When Pd7GeAs2 (I4/mmm) is calculated with r2SCAN, the density of states at the Fermi level is 0.33 per eV per atom.
When Co2MgZr (P4/mmm, no. 123) is calculated with r2SCAN, the density of states at the Fermi level is 0.29 per eV per atom.